Calculated properties

| formula | system | functional | remark | result |
|---|---|---|---|---|
| isolated slab with 5 metal-atom layers built from bulk P42/nmc HfO2 in the (101) orientation | planes indexed using lattice constants 3.6, 3.6, 5.2 Å, after adsorption of 3 NH3 on each face of the 45 Å² cell | r2SCAN+rVV10 | not checked against measurements; the bare film is only metastable; it may have no barrier to the lower form; only metastable | reaction energy per NH3 taken up by the bare film (negative if exothermic) -1.106 eV |
| isolated slab with 3 metal-atom layers built from bulk P42/nmc Hf0.5Zr0.5O2 in the (101) orientation | 3.6 x 3.6 x 5.2 Å reference cell for hkl, interleaved Hf and Zr planes, top and bottom surfaces each with 4 H2O adsorbed per 45 Å² cell | r2SCAN+rVV10 | this method missed its lab check; the bare film is only metastable; it may have no barrier to the lower form; only metastable | reaction energy per H2O taken up by the bare film (negative if exothermic) -1.263 eV |
| free-standing (100) slab of antipolar orthorhombic (Pbca) ZrO2 with 6 cation layers | planes indexed using lattice constants 10.1, 5.3, 5.1 Å, after adsorption of 2 HCl on each face of the 27 Å² cell | r2SCAN on r2SCAN+rVV10 geometries | not checked against measurements; the bare film is only metastable | reaction energy per HCl taken up by the bare film (negative if exothermic) -1.786 eV |